crystal, space group, case, functional, remark, result, lab value
tetragonal NpPd2Si2, I4/mmm, -, DFT (LDA), not the ground state, electronic density of states near the Fermi level (within about 0.4 eV) 1.757 states/eV per atom; spin polarization P close to the Fermi level 63.18 %; largest local magnetic moment (spin contribution) 3.397 μB, -
tetragonal Hf2In4Ga, P4/mbm, "neutral missing gallium atom (V_Ga), 28-atom cell", DFT-PBEsol, -, electronic density of states near the Fermi level (within about 0.4 eV) 0.581 states/eV per atom, -
tetragonal Ca4MgGa3, P4/mmm, "mercury substituting for gallium (Hg_Ga) (site 1 of 3), 1 in 12", DFT-r2SCAN, -, electronic density of states near the Fermi level (within about 0.4 eV) 0.438 states/eV per atom, -
hexagonal IrCo5, P-62m, "manganese substituting for cobalt (Mn_Co) (next to 9 Co and 3 Ir), 1 in 30", DFT-PBEsol, doubtful, electronic density of states near the Fermi level (within about 0.4 eV) 1.210 states/eV per atom; spin polarization P close to the Fermi level -10.70 %; net μ_spin per cell 43.27 μB; largest local magnetic moment (spin contribution) 2.129 μB, -
rhombohedral Ta3WC3, R3m, "neutral tungsten interstitial (W_i), 28-atom cell", DFT-r2SCAN, -, electronic density of states near the Fermi level (within about 0.4 eV) 0.369 states/eV per atom, -
tetragonal ditantalum silicide (Ta2Si), I4/mcm, "copper substituting for silicon (Cu_Si), 1 in 8", DFT-HSE06, -, electronic density of states near the Fermi level (within about 0.4 eV) 0.431 states/eV per atom, -
cubic Nb6RhNi, Pm-3, -, DFT-PBEsol, -, electronic density of states near the Fermi level (within about 0.4 eV) 0.971 states/eV per atom, -
cubic HfRhNi4, F-43m, "copper substituting for rhodium (Cu_Rh), 1 in 4", vdW-DF2, -, electronic density of states near the Fermi level (within about 0.4 eV) 1.332 states/eV per atom, -
hexagonal Ta2NbN3, P6_3/mmc, "neutral missing tantalum atom (V_Ta), 48-atom cell", DFT-HSE06, -, electronic density of states near the Fermi level (within about 0.4 eV) 0.230 states/eV per atom, -
hexagonal CoPd2Ni, P-6m2, "gold substituting for nickel (Au_Ni), 1 in 9", DFT-PBEsol, -, electronic density of states near the Fermi level (within about 0.4 eV) 1.273 states/eV per atom; spin polarization P close to the Fermi level -69.33 %; net μ_spin per cell 29.75 μB; largest local magnetic moment (spin contribution) 2.037 μB, -
rhombohedral Fe3Co5, R-3m, -, WC, -, electronic density of states near the Fermi level (within about 0.4 eV) 1.011 states/eV per atom; spin polarization P close to the Fermi level -69.64 %; largest local magnetic moment (spin contribution) 2.784 μB, -
hexagonal Bi3Se3O, P6_3/m, -, DFT (LDA), doubtful, electronic density of states near the Fermi level (within about 0.4 eV) 0.319 states/eV per atom, -
ZrNbCN, P4mm, -, DFT-PBEsol, -, electronic density of states near the Fermi level (within about 0.4 eV) 0.344 states/eV per atom, -
monoclinic Ba2VS4, P2_1/m, -, DFT-HSE06, -, electronic density of states near the Fermi level (within about 0.4 eV) 0.001 states/eV per atom; largest local magnetic moment (spin contribution) 0.934 μB, -
tetragonal BaPb3Ti2Nb2O12, I4mm, -, DFT-r2SCAN, -, electronic density of states near the Fermi level (within about 0.4 eV) 0.249 states/eV per atom; alloy formation enthalpy from the P4/mmm parent compounds Pb2TiNbO6 and Ba2TiNbO6 -2.236 meV/atom, -
orthorhombic HfCuGaAl, Pmmm, "gold substituting for gallium (Au_Ga), 1 in 8", DFT-PBEsol, -, electronic density of states near the Fermi level (within about 0.4 eV) 0.403 states/eV per atom, -
monoclinic Hf6ZrC3N4, C2/m, "neutral missing carbon atom (V_C) (site 1 of 2), 42-atom cell", r2SCAN+SOC, -, electronic density of states near the Fermi level (within about 0.4 eV) 0.221 states/eV per atom, -
triclinic Ti2NbMoSe8, P1, "antimony substituting for selenium (Sb_Se) (site 1 of 4), 1 in 32", r2SCAN+D3(BJ), -, electronic density of states near the Fermi level (within about 0.4 eV) 0.496 states/eV per atom, -
hexagonal Pt2Ni3Cu5, P-6m2, "gold substituting for platinum (Au_Pt), 25% Au", HISS, "doubtful: the cells may be in different spin or electronic states, so their differences needn't come from the stated change", electronic density of states near the Fermi level (within about 0.4 eV) 0.209 states/eV per atom; net μ_spin per cell 6.373 μB, -
hexagonal FrZnAs, P-6m2, "gallium substituting for zinc (Ga_Zn), 1 in 12", DFT-PBEsol, -, electronic density of states near the Fermi level (within about 0.4 eV) 0.235 states/eV per atom, -
CaLa3Pt8, R3m, "neutral Pt vacancy (site 2 of 4), 48-atom cell", rev-vdW-DF2, -, electronic density of states near the Fermi level (within about 0.4 eV) 0.538 states/eV per atom, -
2H-tantalum diselenide, P6_3/mmc, "lead substituting for tantalum (Pb_Ta), 25% Pb", r2SCAN+D3(BJ), -, electronic density of states near the Fermi level (within about 0.4 eV) 0.671 states/eV per atom, -
theta-Al2Cu, I4/mcm, "Mn substituting for Cu, 6.25% Mn", DFT-PBEsol, -, electronic density of states near the Fermi level (within about 0.4 eV) 0.395 states/eV per atom; spin polarization P close to the Fermi level -2.45 %; net μ_spin per cell 1.465 μB; largest local magnetic moment (spin contribution) 1.301 μB, -
cubic HfGe, Fm-3m, "aluminum substituting for germanium (Al_Ge), 1 in 16", DFT-PBEsol, -, electronic density of states near the Fermi level (within about 0.4 eV) 0.283 states/eV per atom, -
orthorhombic PdAl3, Pnma, "tin substituting for aluminum (Sn_Al) (9-fold site), 1 in 24", optB88-vdW, -, electronic density of states near the Fermi level (within about 0.4 eV) 0.263 states/eV per atom, -
monoclinic LaY3Te4O4, C2, -, DFT-r2SCAN, -, electronic density of states near the Fermi level (within about 0.4 eV) 0.181 states/eV per atom; alloy formation enthalpy from the Cmce parent compounds LaTeO and YTeO 5.919 meV/atom, -
B2 CoFe, Pm-3m, -, DFT-PBEsol, -, electronic density of states near the Fermi level (within about 0.4 eV) 0.863 states/eV per atom; spin polarization P close to the Fermi level -63.23 %; largest local magnetic moment (spin contribution) 2.772 μB, "ordered moment 2.9 μB (for Fe, ordered alloy, neutron diffraction and magnetometer)"
tetragonal Zr3In2Al, P4/mmm, "neutral aluminum antisite on the zirconium site (Al_Zr) (next to 8 In and 4 Zr), 24-atom cell", TASK, -, electronic density of states near the Fermi level (within about 0.4 eV) 0.484 states/eV per atom, -
B2 IrAl, -, -, HSE12, -, electronic density of states near the Fermi level (within about 0.4 eV) 0.142 states/eV per atom, -
tetragonal tetraberyllium boride (Be4B), P4/nmm, "neutral boron antisite on the beryllium site (B_Be) (11-fold site), 40-atom cell", DFT-r2SCAN, -, electronic density of states near the Fermi level (within about 0.4 eV) 0.091 states/eV per atom, -
In2VO5, Cmcm, -, DFT-PBEsol, -, electronic density of states near the Fermi level (within about 0.4 eV) 0.349 states/eV per atom; spin polarization P close to the Fermi level 96.54 %; largest local magnetic moment (spin contribution) 0.785 μB, -
ZrPt5Zn4, P4/mmm, "neutral Pt vacancy (site 2 of 3), 40-atom cell", DFT-PBEsol, -, electronic density of states near the Fermi level (within about 0.4 eV) 0.366 states/eV per atom, -